Computed values

Calculations on a Zn atom (neighbours O at 1.91, 1.93, 1.96 and 2.03 Å; nearest metal Ga at 2.92 Å) in amorphous InGaZnO4 (defect-free, quenched sample 3) with LAK ΔSCF on r2SCAN geometries (remark: not checked against measurements; a learned potential made the glass) yield a Zn 2p core-level shift (CLS) from the mean Zn binding energy in the pristine film of -0.41 eV.